Relaxed structures from a DFT study of MgZnO2 (Pmc21) with F on 1.56% of the O sites (6.6×10²⁰ cm⁻³); ordered alloy, periodic array of neutral dopants, site beside 2 Mg and 2 Zn, at the undoped r2SCAN lattice

They can include metastable forms, forms that only their symmetry keeps from distorting, and reference structures, such as a clean host or a free molecule. Many lattices were held, and may come from another functional.

A doped cell (1 F, 32 Mg, 63 O and 32 Zn atoms), relaxed in r2SCAN on the undoped crystal's lattice:
128
Lattice="6.5291 0 10.3053 6.5291 0 -10.3053 6.5291 11.228 0" pbc="T T T"
Zn 8.385 1.986 -7.801
Mg 9.805 4.691 -7.721
Zn 11.422 7.479 -7.717
Mg 13.058 10.182 -7.739
O 8.161 3.763 -7.133
O 9.79 6.544 -7.11
O 11.419 9.374 -7.128
F 6.529 0.838 -7.048
Zn 11.429 3.746 -5.155
Mg 9.805 0.946 -5.139
Zn 8.165 3.76 -5.125
Mg 9.792 6.576 -5.138
Mg 13.058 6.57 -5.146
Zn 11.413 9.348 -5.132
Zn 14.703 9.348 -5.132
Mg 6.529 0.949 -5.034
O 4.891 1.862 -4.587
O 8.168 1.862 -4.587
O 8.16 7.475 -4.554
O 11.428 7.471 -4.556
O 13.058 10.303 -4.552
O 6.529 4.699 -4.541
O 9.798 4.7 -4.548
O 9.789 10.307 -4.545
Zn 4.885 1.875 -2.575
Zn 8.174 1.875 -2.575
Zn 11.431 1.871 -2.591
Mg 6.529 4.663 -2.566
Mg 9.796 4.663 -2.576
Mg 13.058 4.66 -2.585
Zn 8.158 7.484 -2.564
Zn 11.425 7.476 -2.564
Zn 14.691 7.476 -2.564
Mg 9.789 10.263 -2.576
Mg 13.058 10.254 -2.569
Mg 16.328 10.263 -2.576
O 3.259 0.914 -1.989
O 6.529 0.915 -2.006
O 9.799 0.914 -1.989
O 4.894 3.752 -1.993
O 8.164 3.752 -1.993
O 11.427 3.75 -1.994
O 6.529 6.53 -1.961
O 9.791 6.528 -1.964
O 13.058 6.524 -1.967
O 8.156 9.369 -1.981
O 11.422 9.364 -1.988
O 14.695 9.364 -1.988
Mg 3.27 0.942 -0.026
Mg 9.788 0.942 -0.026
Mg 6.529 0.953 -0.023
Mg 13.058 0.954 -0.022
Zn 4.896 3.747 0.001
Zn 8.162 3.747 0.001
Zn 11.427 3.765 -0.018
Zn 14.689 3.765 -0.018
Mg 6.529 6.571 0.009
Mg 9.791 6.572 0.005
Mg 13.058 6.57 0.002
Mg 16.325 6.572 0.005
Zn 8.162 9.358 0.002
Zn 11.426 9.353 0.002
Zn 14.69 9.353 0.002
Zn 17.955 9.358 0.002
O 1.629 1.854 0.591
O 4.892 1.855 0.577
O 8.166 1.855 0.577
O 11.43 1.854 0.591
O 3.261 4.695 0.614
O 6.529 4.695 0.606
O 9.797 4.695 0.614
O 13.058 4.693 0.609
O 4.899 7.48 0.6
O 8.16 7.48 0.6
O 11.426 7.472 0.593
O 14.691 7.472 0.593
O 6.529 10.332 0.629
O 9.792 10.313 0.604
O 13.058 10.315 0.594
O 16.325 10.313 0.604
Zn 11.203 1.986 2.504
Zn 4.927 1.87 2.566
Zn 8.131 1.87 2.566
Mg 6.529 4.661 2.578
Mg 9.783 4.691 2.585
Mg 13.058 4.67 2.576
Zn 8.166 7.479 2.589
Zn 11.433 7.485 2.582
Zn 14.683 7.485 2.582
Mg 9.804 10.256 2.572
Mg 13.058 10.267 2.567
Mg 16.313 10.256 2.572
O 3.277 0.9 3.19
O 6.529 0.907 3.179
O 9.781 0.9 3.19
O 4.892 3.749 3.156
O 8.167 3.749 3.156
O 11.426 3.763 3.173
O 6.529 6.533 3.186
O 9.797 6.544 3.196
O 13.058 6.527 3.191
O 8.168 9.374 3.177
O 11.431 9.366 3.165
O 14.685 9.366 3.165
Mg 6.529 0.95 5.15
Mg 9.782 0.946 5.166
Zn 8.159 3.746 5.15
Zn 11.423 3.76 5.18
Mg 9.795 6.576 5.167
Mg 13.058 6.574 5.163
Zn 11.432 9.353 5.155
Zn 14.684 9.353 5.155
O 4.901 1.862 5.73
O 8.157 1.862 5.73
O 8.16 7.471 5.749
O 6.529 4.697 5.751
O 9.789 4.7 5.757
O 11.427 7.475 5.751
O 9.799 10.307 5.76
O 13.058 10.312 5.756
Zn 8.156 1.871 7.715
Mg 9.791 4.663 7.729
Zn 11.429 7.484 7.741
Mg 13.058 10.27 7.722
O 6.529 0.916 8.326
O 8.16 3.75 8.311
O 9.796 6.528 8.341
O 11.432 9.369 8.324

A doped cell (1 F, 32 Mg, 63 O and 32 Zn atoms), relaxed in r2SCAN on the undoped crystal's lattice:
128
Lattice="6.5291 0 10.3053 6.5291 0 -10.3053 6.5291 11.228 0" pbc="T T T"
Mg 9.807 4.67 -7.713
Zn 11.431 7.486 -7.715
Mg 13.058 10.255 -7.715
Zn 8.161 1.87 -7.415
O 8.161 3.765 -7.153
O 6.52 0.911 -7.123
O 9.795 6.534 -7.121
O 11.422 9.37 -7.136
Zn 11.435 3.744 -5.155
Mg 13.06 6.571 -5.152
Mg 6.502 0.934 -5.124
Mg 9.82 0.934 -5.124
Zn 8.161 3.775 -5.116
Mg 9.796 6.577 -5.148
Zn 14.69 9.349 -5.134
Zn 11.42 9.352 -5.145
O 4.883 1.86 -4.568
O 8.161 1.856 -4.618
O 6.521 4.7 -4.552
O 9.802 4.7 -4.552
O 8.161 7.476 -4.565
O 11.429 7.473 -4.558
O 9.79 10.314 -4.55
O 13.054 10.3 -4.538
Zn 4.893 1.871 -2.582
Zn 8.161 1.866 -2.595
Zn 11.43 1.871 -2.582
Mg 6.526 4.663 -2.578
Mg 9.797 4.663 -2.578
Mg 13.05 4.663 -2.595
Zn 8.161 7.483 -2.576
Zn 11.426 7.483 -2.569
Zn 14.69 7.478 -2.564
Mg 9.791 10.267 -2.584
Mg 13.057 10.263 -2.566
Mg 16.324 10.263 -2.566
O 3.253 0.916 -1.962
O 6.528 0.918 -1.986
O 9.795 0.918 -1.986
O 8.161 3.748 -2.01
O 4.893 3.752 -1.993
O 11.43 3.752 -1.993
O 6.53 6.53 -1.97
O 9.793 6.53 -1.97
O 13.058 6.521 -1.958
O 8.161 9.368 -1.987
O 11.419 9.369 -1.98
O 14.69 9.361 -1.98
Zn 14.69 3.985 -0.066
Mg 3.33 0.909 -0.02
Mg 12.993 0.909 -0.02
Mg 6.536 0.957 -0.009
Mg 9.787 0.957 -0.009
Zn 4.919 3.748 -0.01
Zn 8.161 3.747 -0.014
Zn 11.404 3.748 -0.01
Mg 6.535 6.572 0
Mg 9.788 6.572 0
Mg 13.041 6.593 0.009
Mg 16.34 6.593 0.009
Zn 8.161 9.344 -0.002
Zn 11.423 9.355 0.008
Zn 14.69 9.357 0.009
Zn 17.958 9.355 0.008
F 1.632 1.793 0.534
O 4.892 1.865 0.586
O 8.161 1.866 0.575
O 11.431 1.865 0.586
O 3.278 4.699 0.616
O 6.533 4.699 0.6
O 9.79 4.699 0.6
O 13.045 4.699 0.616
O 4.91 7.48 0.598
O 8.161 7.474 0.595
O 11.413 7.48 0.598
O 14.69 7.466 0.59
O 6.541 10.313 0.62
O 9.782 10.313 0.62
O 13.054 10.316 0.599
O 16.327 10.316 0.599
Zn 4.918 1.875 2.58
Zn 8.161 1.871 2.565
Zn 11.404 1.875 2.58
Mg 6.533 4.663 2.573
Mg 9.789 4.663 2.573
Mg 13.045 4.67 2.592
Zn 8.161 7.483 2.585
Zn 11.421 7.486 2.59
Zn 14.69 7.486 2.585
Mg 9.793 10.255 2.59
Mg 13.059 10.27 2.572
Mg 16.322 10.27 2.572
O 3.274 0.911 3.183
O 6.533 0.914 3.173
O 9.79 0.914 3.173
O 4.901 3.752 3.159
O 8.161 3.752 3.153
O 11.422 3.752 3.159
O 6.53 6.53 3.184
O 9.792 6.53 3.184
O 13.057 6.534 3.185
O 8.161 9.366 3.179
O 11.43 9.37 3.169
O 14.69 9.369 3.158
Mg 6.537 0.951 5.142
Mg 9.786 0.951 5.142
Zn 8.161 3.747 5.137
Zn 14.69 9.357 5.148
Zn 11.417 3.744 5.15
Mg 9.792 6.571 5.154
Mg 13.055 6.577 5.157
Zn 11.432 9.352 5.16
O 4.911 1.86 5.737
O 8.161 1.864 5.733
O 11.423 7.473 5.747
O 6.534 4.697 5.751
O 9.789 4.697 5.751
O 8.161 7.468 5.752
O 9.798 10.3 5.768
O 13.061 10.314 5.755
Zn 8.161 1.861 7.704
Mg 9.802 4.663 7.711
Zn 11.426 7.483 7.736
Mg 13.061 10.267 7.721
O 6.54 0.916 8.343
O 8.161 3.747 8.322
O 9.794 6.521 8.347
O 11.433 9.369 8.325
